Simulation summary

W replacing Al (W_Al) in wurtzite aluminium nitride (charge 0, spin 3/2, about Cs symmetry, nucleus: Al with 4 N at 1.87 to 1.90 Å, 3.18 Å from the atom with the most spin, mean of 2 alike) was studied in r²SCAN on HSE06 geometries (remark: the ground state is unsure), where its quadrupole coupling eQVzz/h of ²⁷Al equals -2.45 MHz and its net spin on the atom (in its Voronoi cell) equals 0.015 electrons.
Within PBEsol on HSE06 geometries, the Si-H pair (Si_Al–H_i) in θ-aluminum(III) oxide [C2/m, no. 12] (charge +1, spin 1/2, on the Al site with 4 O at a mean 1.77 Å, about C1 symmetry, nucleus: Al with 6 O at 1.86 to 1.99 Å, 4.0 Å from the atom with the most spin) (remark: this charge is never the stable one) is found to have a quadrupole coupling eQVzz/h of ²⁷Al of 3.49 MHz and a net spin on the atom (in its Voronoi cell) of 0.007 electrons.